Calculated properties

| Formula | Symmetry | Theory | Remark | ΔH_f [eV per atom] |
|---|---|---|---|---|
| Ir₂PdGa₃ | P4/mmm, #123 | MACE-MPA-0 (machine-learned potential) | - | -0.45 |
| Zn₃SSeTe | Cm, #8 | r2SCAN+D4 | doubtful: it includes the strain energy of another functional's geometry | -0.77 |
| Mg2Hg2Se3Te | R3m | PBEsol | - | -0.61 |
| ordered Sr₀.₇₅Ca₀.₂₅S | Pm3̄m, #221 | rev-vdW-DF2 | - | -2.35 |
| B₄N₃P | Cm, #8 | PBEsol+D3 | doubtful: it includes the strain energy of another functional's geometry | -0.74 |
| ZrNiCuIn | F4̄3m, #216 | HSE06 | - | -0.41 |
| Ba₂Ag₂CoO₂Se₂ | I4/mmm, #139 | PBEsol | - | -1.28 |
| La2YLuPSbBi2 | Pm | HSE06 | - | -1.32 |
| Pt₂CuLi | Pmmm, #47 | r2SCAN+SOC | - | -0.30 |
| Ti₃CuAl₂ | P2/m, #10 | r2SCAN | - | -0.32 |
| Li5PO | P4/mmm | SCAN | - | -1.16 |
| ordered Pt₅Sn₀.₅Ge₀.₅ | P1̄, #2 | MACE-MPA-0 (machine-learned potential) | - | -0.18 |
| ScCdPd₄ | F4̄3m, #216 | optB88-vdW | doubtful: it includes the strain energy of another functional's geometry | -0.57 |
| CsAu | Cmcm | SCAN | doubtful: it includes the strain energy of another functional's geometry | -0.45 |
| LaCuS₂ | P4̄2₁m, #113 | MS1 | - | -1.41 |
| Cd5HgS2Te4 | P3m1 | PBEsol | - | -0.39 |